HISS run on an O vacancy in amorphous InGaZnO4 of low density (5.53 g/cm³), 168-atom sample no. 8, Fermi level at the conduction band minimum, against ½O2 (remark: a learned potential made the glass; not checked against measurements) finished: formation energy of the energetically most favourable site, charge +2 = 3.76 eV, formation energy of the energetically most favourable site, charge 0 = 2.97 eV